Calculated properties

* O7 P4 S1 in P-1, #2: DD-r2SCANH calculated VBM–CBM gap 6.87 eV
* Al3 O1 Y6 in Cmc21, #36, (010) face: DFT (r2SCAN) surface energy per unit area 1.08 J/m2
* ordered Mg0.2Zn0.8S in Cmc21, #36, (100) face: DFT (r2SCAN) surface energy per unit area 0.50 J/m2
* SrPd2Ag3 in P6/mmm, (10-10) surface, another cut: DFT (r2SCAN) surface energy per unit area 1.10 J/m2
* Au5 Nb1 Pd6 in Cmmm, #65: DFT (r2SCAN) shear modulus 53 GPa, Young modulus 146 GPa
* B2 YIn in Pm-3m, (110) surface: DFT (r2SCAN) E_ads(O) from r2SCAN -2.637 eV
* N12 O1 P6 Zn4 in I-43m, #217: r2SCAN+rVV10 formation energy -0.74 eV atom⁻¹
* Hg2 Mg1 Te3 in Cc, #9, temperature: 300: Boltzmann equation in PET-MAD, on a structure that the potential relaxed and DFT didn't Γ_4ph/Γ_total of heat-carrying modes (300 K, BTE, ML potential) 30.7 %, phonon mean free path at 50% cumulative lattice thermal conductivity at 300 K (BTE, machine-learning potential) 62.0 nm, lattice contribution to the a-axis thermal conductivity at 300 K (MLFF + BTE) 0.81 W/m-K, lattice thermal conductivity along the b axis at 300 K from the Boltzmann transport equation with a machine-learning potential 0.54 W/m-K, lattice thermal conductivity κL in the c direction at 300 K from the phonon BTE with a machine learning interatomic potential 0.96 W/m-K
* Cl2 I1 N1 Y2 in C2/m, #12: hybrid DFT (HSE06) calculated min. direct gap 2.89 eV, calculated fundamental gap including spin–orbit effects 2.74 eV
* Bi2 O12 S3 in C2/c, #15: DFT (r2SCAN) shear modulus 28 GPa, Young modulus 69 GPa
* Ga16 Ge8 Mg1 N32 Zn7 in I-42m, #121: r2SCANh calculated fundamental gap including spin–orbit effects 2.94 eV, volumetric mass density 6.04 g/cc, energy above the lowest-energy combination of other phases 10 meV per atom
* In32 N1 P31 in P-43m, #215: hybrid DFT (HSE06) calculated VBM–CBM gap 1.13 eV